DFT results

Crystal, Space group, System, Theory, Result
NbRu intermetallic, No. 123, "(001) facet, outermost layer half a layer of Ru, subsurface Nb", r2SCAN meta-GGA, "shift of the outer Ru atoms toward the vacuum, relative to the slab midplane -0.30 Å"
La6BO6N3, Cmcm, "(011) surface, ending in ON (out of LaO2N) over LaO (out of LaO2N) and La, from the bulk band edges", HSE06 hybrid DFT, electron affinity (EA) 1.98 eV